We ran DFT-PBEsol on AlWCo4 (F-43m, No. 216) and found that its net magnetization is 0.2 μB/atom.

In the lab, unstrained RbBr (Fm-3m) shows a band gap of 7.7 eV (single crystal). We ran PBE+D3(BJ) on rock-salt RbBr (Fm-3m) (+2% biaxial strain in the (001) plane, other dimensions held) and found that its calculated direct gap Eg,dir is 4.310 eV.

We ran mBJ on MgYLuO4 (I4mm, No. 107) and found that its calculated bandgap energy is 4.8 eV.

We ran DFT-PBE on Ta3Mo3N4 (P4mm) (-0.5% uniaxial strain along [110]) and found that its mean density of states in a window of roughly ±0.2 eV centred on EF is 0.330 states/eV per atom, its energy relative to the unstrained structure is 0.518 meV per atom and its σ_uniaxial (tensile > 0) is -3.032 GPa.